First-principles data

Compound, Symmetry, Theory, Remark, "Energy of mixing ΔE_mix (reference states: MgPb4Se3Te2 and MgSn4Se3Te2, both in space group Cm) [meV atom⁻¹]"
MgSn2Pb2Se3Te2, Cm, SevenNet-0 (machine-learned potential), doubtful: the cell and its end members may not have kept one structure, -0.259